Computed values

Compound & System & Functional & Remark & Shortest bond from adsorbate C to surface O [Å] & Minimum H-bond length, surface O-H···N (H···acceptor distance) [Å] & Maximum change in C–N bond length upon adsorption [Å] \\
\hline
CN adsorbate on the (101) surface of α-cristobalite SiO2 with a single silanol coverage of 4.9 per nm² & intact molecule, surface coverage 0.61 nm^-2 & r²SCAN+rVV10 & at best metastable, as a reacted form is lower in r2SCAN+rVV10 & 2.13 & 1.77 & -0.003 \\